formula & symmetry & method & longitudinal speed of sound in a polycrystal [km/s] & transverse speed of sound in a polycrystal [km/s] & elastic Debye temperature [K] & measured \\
\hline
CsCl-type LiPb & - & PET-OMAD-S (machine-learned potential) & 2.489 & 1.256 & 150.5 & - \\
cubic NaSn3 & Pm-3m, no. 221 & AM05 & 3.022 & 1.403 & 158.8 & - \\
L12 TiPt3 & Pm-3m & EAM (force field) & 4.085 & 1.674 & 226.3 & - \\
epsilon-cobalt monosilicide & - & PBEsol & 7.779 & 4.318 & 651.0 & Debye temperature 625 K (B20, from elastic constants) \\
cubic magnesium monoxide & Fm-3m, no. 225 & rigid-ion Morse (force field) & 9.292 & 5.363 & 836.1 & longitudinal speed of sound 9.699 km/s (rock salt, 298 K, Hill average of single-crystal elastic constants, ultrasonic pulse), transverse speed of sound 6.01 km/s (periclase), Debye temperature 940 K (periclase, approximate value) \\
cubic CaTaO3 & Pm-3m, no. 221 & MACE-MPA-0 (machine-learned potential) & 6.259 & 2.873 & 410.0 & - \\
cubic Mo3Al & Fm-3m, no. 225 & SevenNet-l3i5 (machine-learned potential) & 5.658 & 2.024 & 274.6 & - \\
γ′-tetranickel nitride & - & PET-OMat-S (machine-learned potential) & 5.979 & 2.825 & 434.8 & - \\